formula, space group, case, functional, lowest DMFT plasmon energy Ep (most conductive polarization or polarization average) [eV]
Sr7Ru3O13, P4/mmm, "double counting: following, bands: pbesol, kelvin: 600, wavelength: 633", "PBEsol+DMFT at 600 K with no U on the anions, paramagnetic", 1.43